CdSnTeO6 [P321] by r2SCAN => average volume of cadmium atoms by Bader partitioning 14.1 Å³, average volume of tin atoms by Bader partitioning 10.2 Å³, average volume of tellurium atoms by Bader partitioning 8.5 Å³, average volume of oxygen atoms by Bader partitioning 13.4 Å³
Yb2CdSb2 [Cmc21] by r2SCAN+rVV10 => number of electrons in occupied 5d states per Yb atom 1.8, number of electrons in occupied 4f states per Yb atom 13.8, normalized first moment of the occupied Yb 4f projected density of states about EF -0.27 eV, number of electrons in occupied 4d states per Cd atom 9.9, normalized first moment of the occupied Cd 4d projected density of states about EF -9.87 eV, number of electrons in occupied 5s states per Sb atom 1.4
PbTi2O6 [C2/m] by r2SCAN => number of electrons in occupied 2p states per O atom 4.9, band center ε_2p − E_VBM of occupied O states -2.02 eV
Zr3NbN [Pm-3m] by r2SCAN => R(450 nm) 53 %, R(550 nm) 55 %, R(633 nm) 59 %, R(650 nm) 59 %
Y3Ru4Ga4 [I-43m] by r2SCAN => yttrium 4d density of states at the Fermi energy per eV per yttrium atom 0.65, ruthenium 4d density of states at the Fermi energy per eV per ruthenium atom 0.86, gallium 4s density of states at the Fermi energy per eV per gallium atom 0.023, gallium 4p density of states at the Fermi energy per eV per gallium atom 0.39
Sr4Te3I2 [C2/m] by r2SCAN+rVV10 => ⟨q_Bader⟩(Sr) 1.50 e, ⟨q_Bader⟩(Te) -1.46 e, ⟨q_Bader⟩(I) -0.80 e
TlFeF3 [Cmmm] by r2SCAN+U => dNN(Fe–F) 2.07 Å, dNN(Tl–F) 2.88 Å
SrGa2GeO6 [C2/c] by HSE06 => calculated minimum direct band gap 4.42 eV, calculated fundamental gap including spin–orbit effects 4.30 eV